Calculated properties

SevenNet-l3i5 (machine-learned potential) run on Ca1 O12 Pb2 Sr1 Ti4 (I4/mmm) (remark: doubtful: the cell and its end members may not have kept one structure) finished: mixing enthalpy with respect to P4/mmm SrPbTi2O6 and P4/mmm CaPbTi2O6 = 0.425 meV per atom